Simulation summary

DFT (PBE) predicts that HfMn [P-6m2] (remark: not the ground state) has a bulk modulus of 94 GPa. SevenNet-l3i5 (machine-learned potential) gives ordered Ga0.25Al0.75As [P2/m, #10] (under biaxial strain of +2% in the (100) plane) a volume per atom of 19.3 Å³/atom. DFT (PBE) gives BaCoSnSe4 [I-4, #82] a maximum site-projected spin moment of 2.203 Bohr magnetons. PET-OMat-S (machine-learned potential) predicts that CoNiGeSi [P21] (-0.5% biaxial strain in the (100) plane) has a ΔE vs. the undeformed cell of 0.417 meV atom⁻¹ and an average in-plane stress (tensile positive) of -1.157 GPa. DFT (r2SCAN) gives ZnCdHgSe3 [P3m1] a density of 6.320 g/cm³, an average nearest-neighbor distance of 2.558 Å, a cell length a of 4.224 Å, a unit cell dimension c of 10.46 Å and an average distance from the Zn site to its 4 nearest neighbors of 2.515 Å. PET-OMat-S (machine-learned potential) predicts that ordered Ga0.6Al0.4P [R3m, #160] (fixed Ga3Al2As5 cell) (remark: without LO-TO splitting) has a highest Γ-point phonon frequency of 398 cm-1. PET-OMat-S (machine-learned potential) gives ordered Mg0.5Hg0.5O [P3m1, #156] a bulk modulus of 90 GPa. DFT (PBEsol) predicts that GeSiO4 [Cmmm] (+1.6% biaxial strain in the (001) plane) (remark: without LO-TO splitting) has a highest Γ-point phonon frequency of 842 cm-1. mBJ gives AlNbO4 [P-4m2] (at 2 GPa) (remark: doubtful) a m_e* of 0.92 m_0. DFT (PBE) gives Ta2VC3 [I4/mmm, #139] (under biaxial strain of -0.75% in the (001) plane) a volume per atom of 10.4 Å³/atom. HSE06@PBE gives ordered RbO3I0.5Br0.5 [R3m, #160] (under biaxial strain of +1.5% in the (10-10) plane) a theoretical energy band gap of 4.69 eV. DFT (r2SCAN) predicts that GaAlBN3 [P3m1, #156] (P = 12 GPa) has a (V − V_0)/V_0 of -4.633 %. revPBE predicts that ordered Sn0.75Si0.25O2 [Immm, #71] (under biaxial strain of +2.25% in the (001) plane) has a harmonic mean of the directional hole effective masses of 1.518 m_0. rev-vdW-DF2 predicts that ordered Sn0.5Ge0.5S0.5Te0.5 [R3m, #160] (+2.25% shear, axes [1-100] and [0001]) (remark: doubtful: the gap is so narrow that the bands may be inverted) has a harmonic mean of the directional hole effective masses of 0.113 m_0. DFT (PBEsol) predicts that HfSiCN [R3m, #160] has an ab-plane ρ × λ of 11.20 10⁻¹⁶ Ω m² and a ρ × λ parallel to the c axis of 11.28 10⁻¹⁶ Ω m². SevenNet-l3i5 (machine-learned potential) predicts that Pt2NCl [P42] has a volume per atom of 21.6 Å³/atom.